Calculated properties

Formula  Symmetry  System  Theory  Result  lab value
beta-Si3N4  P63/m  (0001) surface, 7.3 Å film  HSE06@PBE  EA 3.3 eV  Si3N4 (amorphous): electron affinity = 2 eV
ordered Cd0.5Zn0.5O  R3m  -  DFT-r2SCAN  calculated maximum gap around the Fermi energy 0.344 eV; calculated HOMO-LUMO gap 0.344 eV  -
Mg2SnSiN4  I-4  -  r2SCAN+D3(BJ)-ATM  calculated maximum gap around the Fermi energy 2.470 eV; calculated HOMO-LUMO gap 2.470 eV  -
EuAg4Au  Cmmm  -  DFT-PBE  net magnetization 1.2 μ_B/atom  -